Simulation summary

| Formula | Space group | Functional | Calculated band gap [eV] |
|---|---|---|---|
| F$_{6}$RbSbTl$_{2}$ | P1 | r2SCAN+rVV10 | 3.78 |
| Pt2NiB | C2/m, No. 12 | r²SCAN | 0.00 |
| AlBe$_{4}$LiN$_{4}$ | C2/c | r²SCAN | 5.00 |
| Li$_{4}$O$_{4}$Pb | Cmcm | r²SCAN | 1.93 |